DFT results

r2SCAN+U predicts that orthorhombic CaYMn$_2$O$_6$ in Pmn2$_1$, orthorhombic has a mean Bader charge (Ca) of 1.60 e, a mean Bader charge (Y) of 2.25 e, a mean Bader charge (Mn) of 1.90 e and a mean Bader charge (O) of -1.28 e.
r2SCAN+rVV10 gives C4H12N12Na2O6 in C2/m a theoretical least direct gap of 2.08 eV.
r2SCAN+rVV10 shifted to the HSE06 gap gives triclinic C$_{24}$H$_{20}$N$_2$O$_{12}$ in P-1, triclinic an onset of direct absorption at 1 per μm of 3.76 eV, a theoretical onset above band gap of 0.11 eV, an onset of direct absorption at 10 per μm of 3.82 eV, a direct absorption at 589 nm of 0.00 per μm and an efficiency of an ideal solar cell 0.5 μm thick by direct absorption of 0.4 %.
r2SCAN predicts that monoclinic BaZnGa in C2/m, monoclinic has a wavelength (dip in reflectance) of 660 nm and a reflectance (dip in reflectance) of 44 %.
r2SCAN+rVV10 predicts that rhombohedral Co(ClO$_4$)$_2$ in R-3, rhombohedral has a mean field temperature of 7.4 K and a Curie Weiss temperature of 7.4 K.
r2SCAN+rVV10 predicts that monoclinic Ca$_2$Bi$_{10}$O$_{17}$ in Cm, monoclinic has a mean Bader basin volume (Ca) of 12.4 Å³, a mean Bader basin volume (Bi) of 22.2 Å³ and a mean Bader basin volume (O) of 15.5 Å³.
r2SCAN predicts that hexagonal Ca$_2$La$_3$Si$_3$O$_{13}$ in P6$_3$/m, hexagonal has a net magnetic moment of 0.05 μB per atom.
r2SCAN gives monoclinic Sc$_4$AsP$_2$Se in P2/m, monoclinic (remark: metallic, and in good metals electrons carry most of the heat) a bulk over shear modulus of 1.43, a longitudinal sound speed of 6.68 km/s, a transverse sound speed of 4.02 km/s, a mean sound speed of 4.45 km/s, a Debye temperature of 491 K and a minimum lattice thermal conductivity of 1.1 W/(m K).
r2SCAN predicts that monoclinic Ca$_2$GaSi in P2$_1$/m, monoclinic has a permittivity at 633 nm (ε1) of 7.6 and a permittivity at 633 nm (ε2) of 17.
r2SCAN + spin-orbit coupling predicts that InIrS in Pmn21 has a valence spin splitting of 30 meV, a valence spin splitting coefficient α of 0.13 eV Å, a conduction spin splitting of 23 meV and a conduction spin splitting coefficient α of 0.39 eV Å.
r2SCAN+rVV10 gives monoclinic C$_8$H$_6$N$_2$O in P2$_1$/c, monoclinic an electrons per atom (filled shells, C 2p) of 2.7, a band centre from the valence band top (filled shells, C 2p) of -4.51 eV, an electrons per atom (filled shells, H 1s) of 0.6, a band centre from the valence band top (filled shells, H 1s) of -5.58 eV, an electrons per atom (filled shells, O 2p) of 4.4 and a band centre from the valence band top (filled shells, O 2p) of -4.90 eV.
r2SCAN predicts that orthorhombic MgRhGa$_4$ in Pmma, orthorhombic has a mean interband ε2 from 800 to 2500 nm of 30.
r2SCAN gives tetragonal Pd$_9$Ga$_2$Sb in P4/mmm, tetragonal an interband ε2 (3 eV) of 14 and an interband ε2 (5 eV) of 5.5.
r2SCAN gives hexagonal Mn$_6$GaGe in P-6m2, hexagonal a site moments (Ga) of -0.07 μB and a site moments (Ge) of -0.07 μB.
r2SCAN predicts that rhombohedral LaPt$_2$In in R-3m, rhombohedral has a colour CIELAB (L*) of 75, a colour CIELAB (a*) of 2, a colour CIELAB (b*) of 2 and a colour CIELAB (C*) of 3.
r2SCAN gives trigonal Sr$_4$Rh$_2$TiO$_9$ in P321, trigonal a formation energy of -2.56 eV per atom.